Q: What does r2SCAN give for LaIn3S6 (P21/m)?
A: The frequency of the strongest IR mode is 188 1/cm, the integrated molar absorption coefficient of the strongest IR band is 1309 km/mol, the total IR intensity is 5198 km/mol and the largest ω$_{LO}$ among the polar modes is 333 1/cm.

Task: estimate the r2SCAN result for LaBN$_{2}$ (P$\bar{1}$, no. 2).
Answer: frequency of the strongest IR mode 1105 1/cm, integrated molar absorption coefficient of the strongest IR band 1415 km/mol, total IR intensity 5877 km/mol and largest ω$_{LO}$ among the polar modes 1277 1/cm

Task: estimate the r2SCAN result for Ba$_{4}$SrF$_{10}$ (I4/m, no. 87).
Answer: frequency of the strongest IR mode 190 1/cm, integrated molar absorption coefficient of the strongest IR band 2099 km/mol, total IR intensity 3260 km/mol and largest ω$_{LO}$ among the polar modes 349 1/cm

Q: What does r2SCAN give for Zn$_{2}$GaTaN$_{4}$ (Pmn2$_{1}$, no. 31)?
A: The frequency of the strongest IR mode is 642 1/cm, the integrated molar absorption coefficient of the strongest IR band is 1881 km/mol, the total IR intensity is 7865 km/mol and the largest ω$_{LO}$ among the polar modes is 825 1/cm.

Task: estimate the r2SCAN result for Sr$_{2}$Al$_{2}$GeO$_{7}$ (P2$_{1}$, no. 4).
Answer: frequency of the strongest IR mode 801 1/cm, integrated molar absorption coefficient of the strongest IR band 919 km/mol, total IR intensity 6688 km/mol and largest ω$_{LO}$ among the polar modes 903 1/cm

Task: estimate the r2SCAN+U and HSE06 result for VPO4 (Pnma).
Answer: frequency of the strongest IR mode 1105 1/cm, integrated molar absorption coefficient of the strongest IR band 1516 km/mol, total IR intensity 5734 km/mol and largest ω$_{LO}$ among the polar modes 1274 1/cm

Task: estimate the r2SCAN result for Mg$_{3}$WO$_{6}$ (R$\bar{3}$, no. 148).
Answer: frequency of the strongest IR mode 614 1/cm, integrated molar absorption coefficient of the strongest IR band 2233 km/mol, total IR intensity 9576 km/mol and largest ω$_{LO}$ among the polar modes 818 1/cm

Task: estimate the r2SCAN+rVV10 and r2SCAN result for SiTe (Cmc2$_{1}$, no. 36).
Answer: frequency of the strongest IR mode 306 1/cm, integrated molar absorption coefficient of the strongest IR band 186 km/mol, total IR intensity 252 km/mol and largest ω$_{LO}$ among the polar modes 510 1/cm

Task: estimate the PBEsol+U result for Fe$_{5}$O$_{7}$ (Cm, no. 8).
Answer: frequency of the strongest IR mode 265 1/cm, integrated molar absorption coefficient of the strongest IR band 2686 km/mol, total IR intensity 13223 km/mol and largest ω$_{LO}$ among the polar modes 654 1/cm

Task: estimate the r2SCAN+U+rVV10 and HSE06 result for Tl2Ni(H2P2O7)2·2H2O (P-1).
Answer: frequency of the strongest IR mode 2561 1/cm, integrated molar absorption coefficient of the strongest IR band 8133 km/mol, total IR intensity 37989 km/mol and largest ω$_{LO}$ among the polar modes 3433 1/cm

Q: What does r2SCAN give for CaZnOSe (P6$_{3}$mc, no. 186)?
A: The frequency of the strongest IR mode is 336 1/cm, the integrated molar absorption coefficient of the strongest IR band is 818 km/mol, the total IR intensity is 1857 km/mol and the largest ω$_{LO}$ among the polar modes is 605 1/cm.

Task: estimate the r2SCAN result for sodalite-type Ca$_{4}$Al$_{6}$O$_{12}$Te.
Answer: frequency of the strongest IR mode 844 1/cm, integrated molar absorption coefficient of the strongest IR band 6357 km/mol, total IR intensity 13725 km/mol and largest ω$_{LO}$ among the polar modes 913 1/cm

Task: estimate the r2SCAN+rVV10 and r2SCAN result for SrAu$_{2}$SnSe$_{4}$ (I222, no. 23).
Answer: frequency of the strongest IR mode 214 1/cm, integrated molar absorption coefficient of the strongest IR band 244 km/mol, total IR intensity 901 km/mol and largest ω$_{LO}$ among the polar modes 242 1/cm

Task: estimate the r2SCAN+rVV10 and r2SCAN result for BaTeS$_{3}$ (Pna2$_{1}$, no. 33).
Answer: frequency of the strongest IR mode 311 1/cm, integrated molar absorption coefficient of the strongest IR band 404 km/mol, total IR intensity 1822 km/mol and largest ω$_{LO}$ among the polar modes 371 1/cm

Task: estimate the r2SCAN result for K$_{2}$Zr(IO$_{3}$)$_{6}$ (R$\bar{3}$, no. 148).
Answer: frequency of the strongest IR mode 656 1/cm, integrated molar absorption coefficient of the strongest IR band 8720 km/mol, total IR intensity 21536 km/mol and largest ω$_{LO}$ among the polar modes 830 1/cm

Q: What does r2SCAN+rVV10 and HSE06 give for BaN (C2/m, no. 12)?
A: The frequency of the strongest IR mode is 178 1/cm, the integrated molar absorption coefficient of the strongest IR band is 630 km/mol, the total IR intensity is 1720 km/mol and the largest ω$_{LO}$ among the polar modes is 433 1/cm.

Q: What does r2SCAN give for Mg2ZnMoN4 (I-42m)?
A: The frequency of the strongest IR mode is 690 1/cm, the integrated molar absorption coefficient of the strongest IR band is 4453 km/mol, the total IR intensity is 8846 km/mol and the largest ω$_{LO}$ among the polar modes is 835 1/cm.

Task: estimate the r2SCAN+U and HSE06 result for rutile-type VF$_{2}$.
Answer: frequency of the strongest IR mode 456 1/cm, integrated molar absorption coefficient of the strongest IR band 386 km/mol, total IR intensity 664 km/mol and largest ω$_{LO}$ among the polar modes 566 1/cm

Task: estimate the r2SCAN+U and HSE06 result for Sr$_{2}$HfVO$_{6}$ (C2/m, no. 12).
Answer: frequency of the strongest IR mode 161 1/cm, integrated molar absorption coefficient of the strongest IR band 2257 km/mol, total IR intensity 14968 km/mol and largest ω$_{LO}$ among the polar modes 801 1/cm

Q: What does r2SCAN give for SrSn(PO$_{4}$)$_{2}$ (C2/c, no. 15)?
A: The frequency of the strongest IR mode is 950 1/cm, the integrated molar absorption coefficient of the strongest IR band is 2194 km/mol, the total IR intensity is 8349 km/mol and the largest ω$_{LO}$ among the polar modes is 1213 1/cm.

Task: estimate the r2SCAN result for normal spinel MgIn$_{2}$O$_{4}$.
Answer: frequency of the strongest IR mode 366 1/cm, integrated molar absorption coefficient of the strongest IR band 3244 km/mol, total IR intensity 4104 km/mol and largest ω$_{LO}$ among the polar modes 615 1/cm

Q: What does r2SCAN+rVV10 and r2SCAN give for Bi$_{2}$SeS$_{2}$ (Immm, no. 71)?
A: The frequency of the strongest IR mode is 68 1/cm, the integrated molar absorption coefficient of the strongest IR band is 2895 km/mol, the total IR intensity is 6121 km/mol and the largest ω$_{LO}$ among the polar modes is 263 1/cm.

Q: What does r2SCAN and HSE06 give for GdCuO3 (R-3c)?
A: The frequency of the strongest IR mode is 413 1/cm, the integrated molar absorption coefficient of the strongest IR band is 1778 km/mol, the total IR intensity is 4287 km/mol and the largest ω$_{LO}$ among the polar modes is 664 1/cm.

Q: What does r2SCAN+U and HSE06 give for KFeMo$_{2}$O$_{8}$ (P$\bar{3}$m1, no. 164)?
A: The frequency of the strongest IR mode is 799 1/cm, the integrated molar absorption coefficient of the strongest IR band is 7193 km/mol, the total IR intensity is 11955 km/mol and the largest ω$_{LO}$ among the polar modes is 977 1/cm.

Q: What does r2SCAN+U and PBEsol+U give for quadruple perovskite YCu3Fe4O12 (Im-3)?
A: The frequency of the strongest IR mode is 498 1/cm, the integrated molar absorption coefficient of the strongest IR band is 11643 km/mol, the total IR intensity is 19569 km/mol and the largest ω$_{LO}$ among the polar modes is 611 1/cm.

Q: What does r2SCAN+rVV10 and HSE06 give for K$_{2}$CoS$_{2}$ (Ibam, no. 72)?
A: The frequency of the strongest IR mode is 270 1/cm, the integrated molar absorption coefficient of the strongest IR band is 428 km/mol, the total IR intensity is 986 km/mol and the largest ω$_{LO}$ among the polar modes is 337 1/cm.

Task: estimate the r2SCAN result for AgGaOS (P21/c).
Answer: frequency of the strongest IR mode 521 1/cm, integrated molar absorption coefficient of the strongest IR band 606 km/mol, total IR intensity 1940 km/mol and largest ω$_{LO}$ among the polar modes 687 1/cm

Task: estimate the r2SCAN result for HfOSe (P213).
Answer: frequency of the strongest IR mode 470 1/cm, integrated molar absorption coefficient of the strongest IR band 1669 km/mol, total IR intensity 2547 km/mol and largest ω$_{LO}$ among the polar modes 578 1/cm

Task: estimate the r2SCAN+rVV10 and r2SCAN result for YInSeS (P$\bar{6}$m2, no. 187).
Answer: frequency of the strongest IR mode 199 1/cm, integrated molar absorption coefficient of the strongest IR band 864 km/mol, total IR intensity 1917 km/mol and largest ω$_{LO}$ among the polar modes 289 1/cm

Task: estimate the r2SCAN result for Cs$_{2}$S$_{2}$O$_{3}$·H$_{2}$O (C2/m, no. 12).
Answer: frequency of the strongest IR mode 3507 1/cm, integrated molar absorption coefficient of the strongest IR band 1948 km/mol, total IR intensity 5508 km/mol and largest ω$_{LO}$ among the polar modes 3535 1/cm

Task: estimate the r2SCAN+U and HSE06 result for Mn$_{2}$VF$_{6}$ (P4$_{2}$/mnm, no. 136).
Answer: frequency of the strongest IR mode 395 1/cm, integrated molar absorption coefficient of the strongest IR band 945 km/mol, total IR intensity 2175 km/mol and largest ω$_{LO}$ among the polar modes 519 1/cm

Task: estimate the r2SCAN result for Rb2Li2SiO4 (P-1).
Answer: frequency of the strongest IR mode 814 1/cm, integrated molar absorption coefficient of the strongest IR band 611 km/mol, total IR intensity 4049 km/mol and largest ω$_{LO}$ among the polar modes 996 1/cm